Q: What does LAK on r²SCAN geometries give for an O atom (bonded to 2 In and 1 Ga; 2.97 Å from the defect) at an O vacancy holding one H (charge +1; as H on metal; the missing O was bonded to 2 Ga and 1 Zn; nearest metals Ga at 1.8 Å, Zn at 2.0 Å, Ga at 2.8 Å, Zn at 3.2 Å and In at 3.3 Å) in amorphous form of InGaZnO4 (remark: such values missed their lab check; a learned potential made the glass)?
A: The ¹⁷O NMR quadrupolar coupling parameter C_Q is 4.43 MHz.

Task: estimate the r²SCAN with semicore states result for an O atom (bonded to 2 In and 1 Ga at 1.87 to 2.13 Å) in amorphous In-Ga-Zn oxide (In:Ga:Zn = 2:1:1) (defect-free, quenched sample 1) (remark: such values missed their lab check; a learned potential made the glass).
Answer: ¹⁷O NMR quadrupolar coupling parameter C_Q 2.20 MHz

Task: estimate the LAK on r²SCAN geometries result for an O atom (bonded to 1 Ga and 2 Zn; 3.93 Å from the defect) at an O vacancy holding one H (charge -1; as H on metal; the missing O was bonded to 1 Ga and 2 Zn; nearest metals Ga at 1.5 Å, Zn at 1.7 Å, Zn at 1.8 Å, Zn at 2.7 Å and Ga at 3.3 Å) in amorphous In-Ga-Zn oxide (In:Ga:Zn = 1:3:6) (remark: such values missed their lab check; a learned potential made the glass; metals trap two of the electrons, and in HSE06 such forms are almost never as stable as charge +1).
Answer: ¹⁷O NMR quadrupolar coupling parameter C_Q 5.16 MHz

Q: What does LAK on r²SCAN geometries give for an O atom (bonded to 1 In, 1 Ga and 1 Zn; to 2 In and 1 Ga without the defect; 2.94 Å from the defect) at an O vacancy holding one H (charge -1; as H on metal; the missing O was bonded to 3 In and 1 Zn; nearest metals Zn at 1.9 Å, In at 2.2 Å, In at 2.6 Å, In at 3.1 Å and Zn at 3.7 Å) in non-crystalline In–Ga–Zn oxide with [In]:[Ga]:[Zn] = 1:1:2 (remark: such values missed their lab check; a learned potential made the glass; metals trap two of the electrons, and in HSE06 such forms are almost never as stable as charge +1; includes a lasting rearrangement of the glass)?
A: The ¹⁷O NMR quadrupolar coupling parameter C_Q is 4.33 MHz.

Task: estimate the LAK on r²SCAN geometries result for an O atom (bonded to 4 In; 3.53 Å from the defect) at interstitial H (charge -1; as a hydroxyl; nearest metals In at 2.9 Å, In at 2.9 Å, In at 2.9 Å, In at 3.0 Å and In at 3.0 Å) in amorphous In2O3 (remark: such values missed their lab check; a learned potential made the glass; it may ionize in a larger cell; metals trap two of the electrons, and in HSE06 such forms are almost never as stable as charge +1; includes a lasting rearrangement of the glass).
Answer: ¹⁷O NMR quadrupolar coupling parameter C_Q -1.81 MHz

Q: What does r2SCAN give for an O atom (bonded to 4 Ga; to 3 Ga without the defect; 3.98 Å from the defect) at an O vacancy (charge +2; the missing O was bonded to 3 Ga; nearest metals Ga at 2.0 Å, Ga at 2.1 Å, Ga at 2.7 Å, Ga at 3.0 Å and Ga at 3.0 Å) in amorphous form of Ga2O3 (remark: such values missed their lab check; a learned potential made the glass)?
A: The ¹⁷O NMR quadrupolar coupling parameter C_Q is 3.29 MHz and the quadrupolar asymmetry is 0.49.

Q: What does LAK on r²SCAN geometries give for an O atom (bonded to 2 Ga and 1 Zn; 3.50 Å from the defect) at interstitial H (charge +1; as a hydroxyl; nearest metals Ga at 2.4 Å, Zn at 2.5 Å, Zn at 2.8 Å, Zn at 2.9 Å and Zn at 2.9 Å) in non-crystalline In–Ga–Zn oxide with [In]:[Ga]:[Zn] = 1:3:2 (remark: such values missed their lab check; a learned potential made the glass)?
A: The ¹⁷O NMR quadrupolar coupling parameter C_Q is 3.70 MHz.

Task: estimate the LAK on r²SCAN geometries result for an O atom (bonded to 2 In and 1 Ga; 3.54 Å from the defect) at interstitial H (charge -1; as a hydroxyl; nearest metals In at 2.5 Å, Zn at 2.5 Å, In at 2.9 Å, Zn at 3.0 Å and In at 3.2 Å) in non-crystalline In–Ga–Zn oxide with [In]:[Ga]:[Zn] = 2:2:1 (remark: such values missed their lab check; a learned potential made the glass; metals trap two of the electrons, and in HSE06 such forms are almost never as stable as charge +1; includes a lasting rearrangement of the glass).
Answer: ¹⁷O NMR quadrupolar coupling parameter C_Q 5.00 MHz

Q: What does LAK on r²SCAN geometries give for an O atom (bonded to 3 Ga and 1 Zn; 3.26 Å from the defect) at interstitial H (charge -1; as H on metal; nearest metals Ga at 1.6 Å, Ga at 2.4 Å, Ga at 2.9 Å, Ga at 3.0 Å and Zn at 3.1 Å) in amorphous ternary oxide containing gallium and zinc in a mole ratio of 5 to 1 (remark: such values missed their lab check; a learned potential made the glass; usually not the lowest form at this charge; the sign means little, as η is near 1)?
A: The ¹⁷O NMR quadrupolar coupling parameter C_Q is -1.14 MHz.

Q: What does r2SCAN give for an O atom (bonded to 4 In at 2.13 to 2.26 Å) in amorphous ternary oxide containing indium and zinc in a mole ratio of 2 to 1 (pristine structure from quench run 1) (remark: such values missed their lab check; a learned potential made the glass)?
A: The ¹⁷O NMR quadrupolar coupling parameter C_Q is 1.24 MHz and the quadrupolar asymmetry is 0.45.

Task: estimate the HSE06 on r²SCAN geometries result for an O atom (bonded to 4 In at 2.07 to 2.60 Å) in amorphous In-Ga oxide (In:Ga = 3:1) (defect-free, quenched sample 1) (remark: such values missed their lab check; a learned potential made the glass).
Answer: ¹⁷O NMR quadrupolar coupling parameter C_Q 4.21 MHz

Task: estimate the LAK on r²SCAN geometries result for an O atom (bonded to 3 In and 1 Ga; 2.79 Å from the defect) at an O vacancy (charge +2; the missing O was bonded to 3 In and 1 Ga; nearest metals In at 2.0 Å, In at 2.4 Å, In at 2.7 Å, Ga at 2.9 Å and In at 3.2 Å) in amorphous In-Ga-Zn oxide (In:Ga:Zn = 4:2:3) (remark: such values missed their lab check; a learned potential made the glass).
Answer: ¹⁷O NMR quadrupolar coupling parameter C_Q -2.49 MHz